Calculated properties

NH adlayer on Si-terminated Mo₅Si₃(110), periodic surface cell of 1.01 square nanometres by r2SCAN+rVV10//rev-vdW-DF2 (remark: not checked against measurements; the surface itself rearranges; at best metastable in rev-vdW-DF2; lies above a mixture of thinner and denser layers in rev-vdW-DF2) → mean formation energy per adsorbate (17.9 per nm², against NH3(g) and H2(g)) 0.04 eV
otherwise clean Si(001)-(2×1) with rebonded SB step edges, reaction SiH2Cl* → SiHCl* + H* (decomposition of an adsorbed fragment; the group's H moves to a surface Si atom that is two bonds from its site, and its Si atom bonds to a surface Si atom that is bonded to its site) at two neighbouring rebonded atoms at a step's foot (Si-SiH2Cl and Si-Cl), 4.73 nm² simulation cell by r2SCAN+rVV10 (remark: not checked against measurements; a bare dimer is flat rather than buckled in some state; the steps were kept buckled, though a level form with spins is lower in some methods) → reaction energy -0.68 eV, reaction energy (to the product, at the best site found) -1.15 eV